Simulation summary

* ScAg8 (I4/mmm), (110) surface, 12.2 Å film: r2SCAN E_vac − EF 4.05 eV
* Y2Sc2BiTe3 (Cmmm): SOGGA11 atomic volume 28.2 A^3/atom
* Mg2YCu9 (R-3m), substitutional Au impurity at the Cu site (site 1 of 3), 11.1% Au substitution: OFR2 electronic DOS in a window of about ±0.4 eV centered on the Fermi energy 0.437 states/eV per atom
* Ga4Si2TeSe (I-4): HSE06 crystal density 4.577 g/cm3, avg. NN distance rNN 2.457 angstrom, unit cell dimension a 5.804 angstrom, cell parameter along the c axis 11.67 angstrom, mean nearest-neighbour (NN) distance of tellurium for a coordination number of 4 2.708 angstrom, mean nearest-neighbour (NN) distance of selenium for a coordination number of 4 2.592 angstrom
* ScRhCu2 (I4/mmm), (100)-oriented surface, t_film = 7.3 Å: r2SCAN specific surface energy 1.89 J m⁻²
* Hf3Ti3GeSi2 (P-62m), (10-10)-oriented surface, t_film = 12.1 Å: HSE06 E_vac − EF 3.85 eV
* tetragonal TaNi3, (100)-oriented surface, t_film = 5.4 Å: PBEsol E_vac − EF 4.62 eV
* SrAuAg (P-6m2), (11-20)-oriented surface, t_film = 11.8 Å: r2SCAN specific surface energy 0.79 J m⁻²